Simulation summary

## ordered In0.2Ga0.8Sb (No. 160), (0001)-plane biaxial strain: +1.2%
CHGNet 0.3.0 (machine-learned potential) results
remark: without LO-TO splitting
top zone-centre optical mode: 142 cm-1

## AlCuTa (No. 74)
HSE06 hybrid DFT results
remark: without LO-TO splitting
top zone-centre optical mode: 502 cm-1

## Cu3PS4 (No. 215), in the unit cell of Cu3PSe4
HSE06 hybrid DFT results
remark: without LO-TO splitting
top zone-centre optical mode: 436 cm-1
experimental value: unstrained Cu3PS4 (Pmn21): highest zone-centre phonon 539 cm⁻¹ (298 K, A' mode, IR and Raman)

## ordered Mg0.75Hg0.25S (No. 215), under 1 GPa
r2SCAN meta-GGA results
remark: without LO-TO splitting
top zone-centre optical mode: 358 cm-1

## Ag2PdNiO4 (No. 10), (001)-plane biaxial strain: +2%
DFT (PBEsol) results
remark: without LO-TO splitting
top zone-centre optical mode: 617 cm-1

## RhLaTe (No. 216)
PET-OMAD-S (machine-learned potential) results
remark: without LO-TO splitting
top zone-centre optical mode: 143 cm-1

## InAg2Au (No. 139)
DFT (PBEsol) results
remark: without LO-TO splitting
top zone-centre optical mode: 153 cm-1

## AlCuBe2Te4 (No. 121), under 1.5 GPa
HSE06 hybrid DFT results
remark: without LO-TO splitting
top zone-centre optical mode: 490 cm-1

## Na2RbKSe2 (No. 99)
PET-OMat-S+D3(BJ) (machine-learned potential) results
remark: without LO-TO splitting
top zone-centre optical mode: 209 cm-1

## TaTi3C2N2 (P4/mmm)
GFN1-xTB (tight binding) results
remark: without LO-TO splitting
top zone-centre optical mode: 795 cm-1

## In3Pd2Mg (No. 191)
HSE06 hybrid DFT results
remark: without LO-TO splitting
top zone-centre optical mode: 242 cm-1

## Cs2PoBrCl5 (No. 107), (100)-plane biaxial strain: +3%
DFT (PBEsol) results
remark: without LO-TO splitting
top zone-centre optical mode: 271 cm-1